Computed values

MACE-MPA-0 (machine-learned potential) gives the Be-Ga-Ti compound Be2GaTi3 (space group P-3m1, #164) a S-wave velocity of the polycrystalline material of 3.083 km s⁻¹ and a Debye temperature from elastic constants of 432.1 K.
SevenNet-l3i5+D3(BJ) (machine-learned potential) gives the aluminum indium gallium oxide Al2InGaO6 (space group R3, #146) a S-wave velocity of the polycrystalline material of 4.282 km s⁻¹ and a Debye temperature from elastic constants of 663.2 K.
MACE-MPA-0 (machine-learned potential) gives Ba1 Nb1 O6 Sr1 Ti1 (space group Pmmm, #47) a S-wave velocity of the polycrystalline material of 3.889 km s⁻¹ and a Debye temperature from elastic constants of 543.0 K.
PET-OMat-S (machine-learned potential) predicts that the Ba-Sr-Pb compound Ba3SrPb4 (space group Cm, #8) has a S-wave velocity of the polycrystalline material of 1.357 km s⁻¹ and a Debye temperature from elastic constants of 129.8 K.
DFT-PBE gives In3Ga2P4As (space group R3m) a S-wave velocity of the polycrystalline material of 2.774 km s⁻¹ and a Debye temperature from elastic constants of 314.9 K.
DFT-PBEsol predicts that CsPbBrCl2 perovskite (space group P4/mmm, #123) has a S-wave velocity of the polycrystalline material of 1.482 km s⁻¹ and a Debye temperature from elastic constants of 148.2 K.
MEAM (force field) gives C3 Si5 (space group P-43m, #215) a S-wave velocity of the polycrystalline material of 5.468 km s⁻¹ and a Debye temperature from elastic constants of 773.3 K.
SevenNet-0+D3(BJ) (machine-learned potential) gives Ba4 Hf1 O12 Pb1 Zr2 (space group I4/mmm, #139) a S-wave velocity of the polycrystalline material of 3.412 km s⁻¹ and a Debye temperature from elastic constants of 455.6 K.
SevenNet-l3i5 (machine-learned potential) predicts that the hafnium zirconium oxide Hf3ZrO8 (space group P2_1, #4) has a S-wave velocity of the polycrystalline material of 3.271 km s⁻¹ and a Debye temperature from elastic constants of 477.8 K.
MACE-MPA-0+D3(BJ) (machine-learned potential) gives Sc2In2AlGaN6 (space group Pm) a S-wave velocity of the polycrystalline material of 4.243 km s⁻¹ and a Debye temperature from elastic constants of 634.4 K.
EAM (force field) gives the Fe-Co-Ni-Al compound Fe4CoNi3Al8 (space group Pm-3m, #221) a S-wave velocity of the polycrystalline material of 2.638 km s⁻¹ and a Debye temperature from elastic constants of 372.2 K.
PET-OMat-S (machine-learned potential) predicts that the Ni-Rh-Cu-Al compound NiRh3Cu2Al2 (space group Fmm2, #42) has a S-wave velocity of the polycrystalline material of 2.522 km s⁻¹ and a Debye temperature from elastic constants of 358.5 K.
PBE+D3(BJ) gives Sn2AsP (space group P4/mmm) a S-wave velocity of the polycrystalline material of 2.566 km s⁻¹ and a Debye temperature from elastic constants of 300.1 K.
DFT-PBEsol gives Ge1 In1 O7 Sc1 Si1 (space group P1, #1) a S-wave velocity of the polycrystalline material of 3.466 km s⁻¹ and a Debye temperature from elastic constants of 502.1 K.
SevenNet-l3i5 (machine-learned potential) predicts that the yttrium hafnium zirconium oxide Y4Hf3ZrO14 (space group R-3m, #166) has a S-wave velocity of the polycrystalline material of 3.636 km s⁻¹ and a Debye temperature from elastic constants of 508.3 K.
PET-MAD-S 1.6+D3(BJ) (machine-learned potential) gives the scandium aluminum indium nitride Sc2AlIn3N6 (space group Cm, #8) a S-wave velocity of the polycrystalline material of 3.289 km s⁻¹ and a Debye temperature from elastic constants of 453.9 K.